First-principles data

With r²SCAN+rVV10, we obtain for (ethylcyclopentadienyl)(pyrrolyl)ruthenium adsorbed on a full inhibitor layer of acetylacetone (enol) (bound by Hacac → C5H7O2* + ½ H2; 3.4 per nm²) on bare (100) face of TiN (1.78 nm² cell) (remark: not checked against measurements; its electronic state is in doubt) a molecular adsorption energy (negative if bound) of -0.58 eV.

Calculations on GaCl3 adsorbed on a full inhibitor layer of (dimethylamino)trimethylsilane (bound by SiMe3(NMe2) + H* → SiC3H9* + C2H7N; 2.5 per nm²), less one molecule per cell, on non-crystalline HfO₂ with 6.7 surface OH groups per square nanometer (1.19 nm² cell) with r²SCAN+rVV10 (remark: not checked against measurements; one patch of a glass that a learned potential made) yield a molecular adsorption energy (negative if bound) of -2.01 eV.

Calculations on H2 adsorbed on a full inhibitor layer of ethanol (bound by EtOH → C2H5O* + H*; 5.1 per nm²) on clean C54-TiSi₂(001) (1.57 nm² cell) with RPBE//r²SCAN+rVV10 (remark: r2SCAN+rVV10 missed its lab check on layers' densities and losses; the reference surface relaxed to a lower form; the slab has a lower form) yield a molecular adsorption energy (negative if bound) of 0.04 eV.

Calculations on (cyclopentadienyl)tris(dimethylamido)hafnium adsorbed on a full inhibitor layer of ethanethiol (bound by EtSH → C2H5S* + ½ H2; 6.1 per nm²) on bare W(110) (1.48 nm² cell) with rev-vdW-DF2//r²SCAN+rVV10 (remark: not checked against measurements) yield a molecular adsorption energy (negative if bound) of -0.47 eV.

With rev-vdW-DF2//r²SCAN+rVV10, we obtain for H2 adsorbed on a full inhibitor layer of butanoic acid (bound by nPrCOOH + OH* → C4H7O2* + H2O; 3.4 per nm²) on amorphous SiO2 with 4.1 OH per nm² (1.45 nm² cell) (remark: r2SCAN+rVV10 missed its lab check on layers' densities and losses; one patch of a glass that a learned potential made; the slab has a lower form) a molecular adsorption energy (negative if bound) of -0.12 eV.

Calculations on tricarbonyl(trimethylenemethane)ruthenium adsorbed on a full inhibitor layer of 1,3-diisopropylimidazol-2-ylidene (bound by IiPr → IiPr*; 1.3 per nm²) on clean (111) surface of copper (1.48 nm² cell) with r²SCAN+rVV10 (remark: not checked against measurements) yield a molecular adsorption energy (negative if bound) of -0.48 eV.

With optB88-vdW//r²SCAN+rVV10, we obtain for Mo(CO)6 adsorbed on a full inhibitor layer of acetic acid (bound by AcOH → C2H3O* + O* + ½ H2; 3.9 per nm²) on bare Mo(110) (1.54 nm² cell) (remark: not checked against measurements) a molecular adsorption energy (negative if bound) of -0.69 eV.

With optB88-vdW//r²SCAN+rVV10, we obtain for HfCl4 adsorbed on a full inhibitor layer of acetic acid (bound by AcOH → C2H3O2* + ½ H2; 5.2 per nm²) on bare c-TaN(100) (distorted) (1.54 nm² cell) (remark: not checked against measurements; its electronic state is in doubt; the ideal slab's distortion is peculiar to this cell) a molecular adsorption energy (negative if bound) of -0.44 eV.

Calculations on tetrakis(dimethylamido)hafnium adsorbed on a full inhibitor layer of bis(dimethylamino)dimethylsilane (bound by SiMe2(NMe2)2 + H* → SiC4H12N* + C2H7N; 2.0 per nm²), less one molecule per cell, on amorphous MoO₃ surface bearing 4.1 OH groups per square nanometer, a model of the native oxide on Mo metal (1.46 nm² cell) with rev-vdW-DF2//r²SCAN+rVV10 (remark: not checked against measurements; its electronic state is in doubt; one patch of a glass that a learned potential made) yield a molecular adsorption energy (negative if bound) of -1.61 eV.

With rev-vdW-DF2//r²SCAN+rVV10, we obtain for tricarbonyl(trimethylenemethane)ruthenium adsorbed on a full inhibitor layer of phenol (bound by phenol → C6H5O* + ½ H2; 2.5 per nm²), less one molecule per cell, on bare Ru(0001) (1.57 nm² cell) (remark: not checked against measurements) a molecular adsorption energy (negative if bound) of -3.44 eV.

Calculations on bis(ethylcyclopentadienyl)ruthenium adsorbed on a full inhibitor layer of (3-aminopropyl)triethoxysilane (bound by APTES → SiC9H22NO3* + H*; 1.7 per nm²) on NH₂/NH-terminated amorphous Si₃N₄ (4.3 NH₂/nm², 4.3 NH/nm²) (1.16 nm² cell) with ωB97M-V//r²SCAN+rVV10 (remark: not checked against measurements; one patch of a glass that a learned potential made; the reference layer relaxed to a lower form; the slab has a lower form) yield a molecular adsorption energy (negative if bound) of -1.10 eV.

Calculations on MoCl5 adsorbed on a full inhibitor layer of trimethoxy(phenyl)silane (bound by SiPh(OMe)3 + H* → SiC8H11O2* + CH4O; 1.8 per nm²) on non-crystalline Al₂O₃ with 7.2 surface OH groups per square nanometer (1.11 nm² cell) with HSE06-D3(BJ)//r²SCAN+rVV10 (remark: not checked against measurements; one patch of a glass that a learned potential made; the slab has a lower form) yield a molecular adsorption energy (negative if bound) of -0.96 eV.